DFT results

crystal & case & method & remark & result \\
\hline
a-InZnO (In:Zn = 1:2) & O atom (bonded to 2 In and 2 Zn; 2.70 Å from the defect) at interstitial H (charge -1; as H on metal; nearest metals In at 1.9 Å, In at 2.0 Å, Zn at 2.8 Å, In at 2.9 Å and Zn at 3.1 Å) & HSE06 on r2SCAN geometries & such values missed their lab check; a learned potential made the glass; usually not the lowest form at this charge & C_Q(¹⁷O) -2.62 MHz \\
a-In–Ga–Zn–O with cation ratio In:Ga:Zn = 3:1:1 & O atom (bonded to 1 In and 2 Ga; 2.43 Å from the defect) at an O vacancy (charge +2; the missing O was bonded to 1 In, 1 Ga and 1 Zn; nearest metals In at 2.1 Å, Ga at 2.1 Å, Zn at 2.4 Å, In at 3.2 Å and Ga at 3.3 Å) & r²SCAN & such values missed their lab check; a learned potential made the glass & C_Q(¹⁷O) 5.61 MHz; η (EFG) 0.53 \\
amorphous In-Ga oxide (In:Ga = 1:5) & O atom (bonded to 3 Ga; 3.84 Å from the defect) at an O vacancy holding one H (charge +1; as H on metal; the missing O was bonded to 1 In and 2 Ga; nearest metals Ga at 1.7 Å, In at 2.1 Å, Ga at 2.3 Å, Ga at 3.2 Å and Ga at 3.4 Å) & HSE06 on r2SCAN geometries & such values missed their lab check; a learned potential made the glass & C_Q(¹⁷O) 6.92 MHz \\
a-In–Ga–Zn–O with cation ratio In:Ga:Zn = 1:4:1 & O atom (bonded to 3 Ga at 1.86 to 1.99 Å), pristine structure from quench run 7 & r2SCAN with semicore states & such values missed their lab check; a learned potential made the glass & C_Q(¹⁷O) 5.94 MHz \\
a-In–Ga–Zn–O with cation ratio In:Ga:Zn = 10:1:1 & O atom (bonded to 4 In; to 3 In without the defect; 3.18 Å from the defect) at an O vacancy (charge 0; the missing O was bonded to 2 In and 1 Ga; nearest metals Ga at 1.5 Å, In at 1.6 Å, In at 2.3 Å, In at 3.2 Å and In at 3.5 Å) & HSE06 on r2SCAN geometries & such values missed their lab check; a learned potential made the glass & C_Q(¹⁷O) 2.34 MHz \\
a-In–Ga–Zn–O with cation ratio In:Ga:Zn = 2:1:2 & O atom (bonded to 2 In and 1 Zn at 1.98 to 2.14 Å), pristine structure from quench run 6 & r2SCAN with semicore states & such values missed their lab check; a learned potential made the glass & C_Q(¹⁷O) 4.83 MHz \\
amorphous In-Ga-Zn oxide (In:Ga:Zn = 1:2:1) & O atom (bonded to 3 In at 2.07 to 2.12 Å), defect-free, quenched sample 6 & r2SCAN with semicore states & such values missed their lab check; a learned potential made the glass & C_Q(¹⁷O) 4.87 MHz \\
a-GaZnO (Ga:Zn = 2:1) & O atom (bonded to 2 Ga and 2 Zn at 1.87 to 2.14 Å), pristine structure from quench run 7 & r2SCAN with semicore states & such values missed their lab check; a learned potential made the glass & C_Q(¹⁷O) 2.61 MHz \\
In₂O₃ in the amorphous phase & O atom (bonded to 4 In at 2.16 to 2.20 Å), pristine structure from quench run 6 & r2SCAN with semicore states & such values missed their lab check; a learned potential made the glass & C_Q(¹⁷O) 1.14 MHz \\
a-GaZnO (Ga:Zn = 1:2) & O atom (bonded to 1 Ga and 2 Zn; 3.13 Å from the defect) at interstitial H (charge -1; as a hydroxyl; nearest metals Ga at 2.4 Å, Zn at 2.4 Å, Zn at 2.5 Å, Zn at 2.6 Å and Zn at 2.7 Å) & HSE06 on r2SCAN geometries & such values missed their lab check; a learned potential made the glass; metals trap two of the electrons, and in HSE06 such forms are almost never as stable as charge +1 & C_Q(¹⁷O) 5.08 MHz \\
a-In–Ga–Zn–O with cation ratio In:Ga:Zn = 2:1:3 & O atom (bonded to 1 In and 3 Zn; 3.82 Å from the defect) at interstitial H (charge +1; as a hydroxyl; nearest metals Zn at 2.2 Å, Zn at 2.4 Å, Zn at 2.4 Å, Zn at 2.5 Å and Zn at 3.2 Å) & r²SCAN & such values missed their lab check; a learned potential made the glass; includes a lasting rearrangement of the glass & C_Q(¹⁷O) 1.94 MHz; η (EFG) 0.85 \\
a-In–Ga–Zn–O with cation ratio In:Ga:Zn = 4:1:1 & O atom (neighbours Ga at 1.86 Å (which has 4 O), In at 2.06 Å (6 O), In at 2.17 Å (6 O); 3.73 Å from the defect) at an O vacancy with one H 4.1 Å away (charge -1; as H on metal; the missing O was bonded to 3 In and 1 Ga; the metals nearest to the vacant site are In at 1.6 Å, In at 1.7 Å, In at 2.5 Å, In at 3.3 Å and In at 3.4 Å) & LAK on r2SCAN geometries & such values missed their lab check; a learned potential made the glass; it may ionize in a larger cell; metals trap two of the electrons, and in HSE06 such forms are almost never as stable as charge +1 & C_Q(¹⁷O) 4.15 MHz; η (EFG) 0.30 \\
amorphous InGaZnO4 & O atom (bonded to 1 In, 1 Ga and 1 Zn; 2.80 Å from the defect) at an O vacancy with one H 3.5 Å away (charge -1; as H on metal; the missing O was bonded to 3 In and 1 Zn; the metals nearest to the vacant site are Zn at 1.5 Å, Zn at 1.7 Å, Zn at 1.8 Å, Zn at 2.4 Å and Zn at 3.2 Å) & HSE06 on r2SCAN geometries & such values missed their lab check; a learned potential made the glass; metals trap two of the electrons, and in HSE06 such forms are almost never as stable as charge +1; includes a lasting rearrangement of the glass & C_Q(¹⁷O) 4.36 MHz \\
a-In–Ga–Zn–O with cation ratio In:Ga:Zn = 1:3:6 & O atom (bonded to 4 Zn; 2.61 Å from the defect) at interstitial H (charge -1; as a hydroxyl; nearest metals Zn at 2.2 Å, Zn at 2.4 Å, Ga at 2.4 Å, Zn at 2.7 Å and Zn at 2.8 Å) & HSE06 on r2SCAN geometries & such values missed their lab check; a learned potential made the glass; metals trap two of the electrons, and in HSE06 such forms are almost never as stable as charge +1; includes a lasting rearrangement of the glass & C_Q(¹⁷O) -2.79 MHz \\
a-InGaO (In:Ga = 1:2) & O atom (bonded to 2 In and 1 Ga; to 3 In and 1 Ga without the defect; 3.18 Å from the defect) at interstitial H (charge -1; as a hydroxyl; nearest metals Ga at 2.3 Å, Ga at 2.5 Å, Ga at 2.5 Å, Ga at 2.6 Å and In at 3.0 Å) & r²SCAN & such values missed their lab check; a learned potential made the glass; metals trap two of the electrons, and in HSE06 such forms are almost never as stable as charge +1; includes a lasting rearrangement of the glass & C_Q(¹⁷O) 3.68 MHz; η (EFG) 0.42 \\
a-GaZnO (Ga:Zn = 1:1) & O atom (bonded to 2 Ga and 2 Zn at 1.89 to 2.11 Å), pristine structure from quench run 7 & LAK on r2SCAN geometries & such values missed their lab check; a learned potential made the glass & C_Q(¹⁷O) 2.44 MHz \\
amorphous In-Ga oxide (In:Ga = 2:1) & O atom (bonded to 3 In and 1 Ga; to 2 In and 1 Ga without the defect; 3.56 Å from the defect) at interstitial H (charge -1; as a hydroxyl; nearest metals Ga at 2.5 Å, In at 2.7 Å, In at 2.8 Å, In at 3.0 Å and In at 3.1 Å) & HSE06 on r2SCAN geometries & such values missed their lab check; a learned potential made the glass; it may ionize in a larger cell; metals trap two of the electrons, and in HSE06 such forms are almost never as stable as charge +1; includes a lasting rearrangement of the glass & C_Q(¹⁷O) 3.11 MHz \\
a-GaZnO (Ga:Zn = 1:5) & O atom (bonded to 1 Ga and 3 Zn at 1.90 to 2.15 Å), pristine structure from quench run 7 & LAK on r2SCAN geometries & such values missed their lab check; a learned potential made the glass; the sign means little, as η is near 1 & C_Q(¹⁷O) 2.75 MHz \\
a-InGaO (In:Ga = 1:1) & O atom (of a hydroxyl; neighbours Ga at 1.89 Å (which has 4 O), In at 2.16 Å (5 O), In at 2.61 Å (6 O); H at 1.040 Å; 1.04 Å from the defect) at interstitial H (charge +1; as a hydroxyl; nearest metals Ga at 2.4 Å, Ga at 2.7 Å, In at 2.8 Å, In at 2.8 Å and In at 2.8 Å) & LAK on r2SCAN geometries & such values missed their lab check; a learned potential made the glass & C_Q(¹⁷O) 3.46 MHz; η (EFG) 0.66 \\
a-InZnO (In:Zn = 5:1) & O atom (bonded to 4 In; 3.48 Å from the defect) at interstitial H (charge +1; as a hydroxyl; nearest metals In at 2.6 Å, In at 2.7 Å, In at 2.8 Å, In at 2.9 Å and In at 3.0 Å) & r²SCAN & such values missed their lab check; a learned potential made the glass; the sign means little, as η is near 1 & C_Q(¹⁷O) -2.02 MHz; η (EFG) 0.94 \\
a-In–Ga–Zn–O with cation ratio In:Ga:Zn = 5:1:3 & O atom (bonded to 3 In at 2.08 to 2.17 Å), pristine structure from quench run 6 & r2SCAN with semicore states & such values missed their lab check; a learned potential made the glass & C_Q(¹⁷O) 4.93 MHz \\
a-In–Ga–Zn–O with cation ratio In:Ga:Zn = 1:1:2 & O atom (bonded to 3 In and 1 Zn; 3.08 Å from the defect) at an O vacancy (charge 0; the missing O was bonded to 1 In and 2 Zn; nearest metals Zn at 1.6 Å, Zn at 1.6 Å, In at 2.1 Å, Zn at 2.8 Å and In at 3.0 Å) & r²SCAN & such values missed their lab check; a learned potential made the glass & C_Q(¹⁷O) 1.42 MHz; η (EFG) 0.84 \\
a-InZnO (In:Zn = 2:1) & O atom (bonded to 2 In and 2 Zn; to 3 In and 1 Zn without the defect; 2.08 Å from the defect) at an O vacancy (charge +2; the missing O was bonded to 2 In and 1 Zn; nearest metals Zn at 1.5 Å, In at 2.1 Å, Zn at 2.7 Å, In at 2.9 Å and Zn at 3.1 Å) & LAK on r2SCAN geometries & such values missed their lab check; a learned potential made the glass & C_Q(¹⁷O) 3.41 MHz \\
a-In–Ga–Zn–O with cation ratio In:Ga:Zn = 3:2:1 & O atom (bonded to 3 In and 1 Ga; 3.65 Å from the defect) at interstitial H (charge -1; as H on metal; nearest metals In at 1.8 Å, In at 1.9 Å, Ga at 2.9 Å, Ga at 3.0 Å and Ga at 3.1 Å) & HSE06 on r2SCAN geometries & such values missed their lab check; a learned potential made the glass; usually not the lowest form at this charge; includes a lasting rearrangement of the glass & C_Q(¹⁷O) 2.29 MHz \\